Computed values

At the r2SCAN meta-GGA level, a Ga atom (bonded to 5 O; 3.42 Å from the defect) at an O vacancy holding two H (charge 0; as two H on metals; the missing O was bonded to 3 Ga; nearest metals Ga at 1.9 Å, Ga at 2.3 Å, Ga at 2.7 Å, Ga at 3.0 Å and Ga at 3.3 Å) in amorphous indium gallium oxide with an atomic In:Ga ratio of 1:2 (remark: such values missed their lab check; a learned potential made the glass; includes a lasting rearrangement of the glass) shows a quadrupole coupling C_Q of ⁷¹Ga of 9.3 MHz and a field-gradient asymmetry η of 0.17.
At the CCSD(T)//ωB97X-D3(BJ) level, the gas-phase dissociative electron attachment e⁻ + TaF5(PH3) → TaF5⁻ + PH3 (remark: not checked against measurements) shows a thermochemical threshold energy at 0 K of -0.57 eV.